Simulation summary

Q: What does RPBE at r²SCAN's lattice give for N_{O}-Ta_{Hf} in HfO₂ (Pca2₁) (charge state 0, 4-fold coordinated O site, C1 symmetry)?
A: The bond length N-Ta (at the defect) is 1.986 Å.